Crystal	Symmetry	Method	Result	experiment
Ti2Si	P6222	DFT (r2SCAN)	density 4.41 g/cm³; energy above competing phases 19 meV/atom; cohesive energy 5.37 eV/atom; states at Fermi level 0.46 per eV per atom	-
LaSBr	Pnma, no. 62	r2SCAN+rVV10	density 5.31 g/cm³; energy above competing phases -7 meV/atom; cohesive energy 5.38 eV/atom	LaSBr (CeSI type, orthorhombic, Pbca): density = 4.72 g/cm³ (X-ray density)
Ti5Zn2GaN2	P-6m2	DFT (r2SCAN)	density 5.68 g/cm³; energy above competing phases 98 meV/atom; cohesive energy 4.86 eV/atom; states at Fermi level 0.47 per eV per atom	-
Co2Rh2Be3Si	P-4m2, no. 115	DFT (r2SCAN)	density 7.83 g/cm³; energy above competing phases 40 meV/atom; cohesive energy 5.10 eV/atom; states at Fermi level 0.27 per eV per atom	-